Simulation summary

Task: estimate the HSE result for intermetallic Co2PtCu [Pmmm].
Answer: theoretical electronic band gap 0.00 eV

Q: What does mBEEF give for In5GaAs3Sb3 [Pmm2] (under biaxial strain of +0.75% in the (100) plane) (remark: doubtful)?
A: The absorption index k at 589 nm is 1.380.

Q: What does HSE give for GaCu2Ag [P4/mmm] (on the lattice of AuCu2Ag)?
A: The K0 is 85 GPa.

Task: estimate the GGA-PBEsol result for the lanthanum manganese germanide LaMnGe [P4/nmm].
Answer: magnetic moment per atom 0.61 μB per atom